Simulation summary

## Cu2YLa (Amm2, orthorhombic), using the LaYPd2 cell parameters
PBEsol results
electronic DOS in a window of about ±0.2 eV centered on the Fermi energy: 0.923 states/eV per atom
avg. Fermi velocity vF: 2.550 10⁵ m/s
polarization-averaged intraband plasma energy: 3.135 eV
ρ × λ (directional average): 17.43 10⁻¹⁶ Ω m²

## Ti2TaCN2 (Cm, monoclinic)
PBEsol results
electronic DOS in a window of about ±0.2 eV centered on the Fermi energy: 0.787 states/eV per atom
near-EF spin polarization: 7.01 %
G_VRH: 152.7 GPa
Young's modulus E in the Hill approximation: 388.2 GPa
largest single-site spin moment (m_max): 0.148 Bohr magnetons
polarization-averaged intraband plasma energy: 3.308 eV

## Zr2MoSe3Te3 (Cm, monoclinic)
r2SCAN+rVV10 results
remark: not the ground state
electronic DOS in a window of about ±0.2 eV centered on the Fermi energy: 0.331 states/eV per atom
near-EF spin polarization: 60.33 %
largest single-site spin moment (m_max): 1.915 Bohr magnetons

## SnGe (R-3m, rhombohedral), (0001) plane strained biaxially by +2%
GAM results
electronic DOS in a window of about ±0.2 eV centered on the Fermi energy: 0.207 states/eV per atom
avg. Fermi velocity vF: 4.451 10⁵ m/s
strain energy Es: 5.435 meV atom⁻¹
mean biaxial stress (tension positive): 1.405 GPa

## SrRu2S4O2 (C2)
r2SCAN+SOC results
electronic DOS in a window of about ±0.2 eV centered on the Fermi energy: 0.482 states/eV per atom

## HfNbSnC (P-3m1)
MS-PBEl results
electronic DOS in a window of about ±0.2 eV centered on the Fermi energy: 0.351 states/eV per atom

## Ir2CuAgAl4 (C222)
PBEsol results
electronic DOS in a window of about ±0.2 eV centered on the Fermi energy: 0.084 states/eV per atom
G_VRH: 97.10 GPa
Young's modulus E in the Hill approximation: 247.9 GPa
Poisson's ratio from the Hill-averaged bulk and shear moduli: 0.276
aggregate compressional wave velocity VP: 5.619 km/s
S-wave velocity of the polycrystalline material: 3.124 km/s

## TaNdSbO (P4/nmm, tetragonal)
HSE06 results
electronic DOS in a window of about ±0.2 eV centered on the Fermi energy: 0.894 states/eV per atom
near-EF spin polarization: 87.71 %
largest single-site spin moment (m_max): 3.020 Bohr magnetons